Simulation summary

exit-channel complex of the gas-phase PtCl2(CO)2 + Ga(CH3)3 → Pt(CH3)Cl(CO)2 + Ga(CH3)2Cl ligand exchange, singlet state / ωB97M-V//ωB97X-D3(BJ) (remark: not checked against measurements) / ΔH(298 K) relative to separated reactants: -149.5 kJ mol⁻¹
reactant complex (RC) for the insertion reaction RhH(CO)4 + GeH2 → Rh(GeH3)(CO)4 in the gas phase, singlet state / ωB97M-V//ωB97X-D3(BJ) (remark: not checked against measurements) / ΔH(298 K) relative to separated reactants: -53.3 kJ mol⁻¹
reactant complex (RC) for the insertion reaction SiHCl3 + GeH2 → GeH3SiCl3 in the gas phase, singlet state / PW6B95-D3(BJ)//ωB97X-D3(BJ) (remark: not checked against measurements) / ΔH(298 K) relative to separated reactants: -31.5 kJ mol⁻¹
reactant complex (RC) for the ligand-exchange reaction MoF5 + SiH2Cl2 → MoHF4 + SiHCl2F in the gas phase, in the doublet electronic state / r2SCAN-D4//ωB97X-D3(BJ) (remark: not checked against measurements) / ΔH(298 K) relative to separated reactants: -32.0 kJ mol⁻¹